{"formula": "ZrPbO₃", "sg": "Pbam, no. 55", "case": "zirconium-site manganese (Mn_Zr)", "xc": "r²SCAN", "distance between Mn and its nearest neighbor O in the -2 charge state [Å]": 2.07, "off-centre displacement of the Mn atom at charge -2 [Å]": 0.11}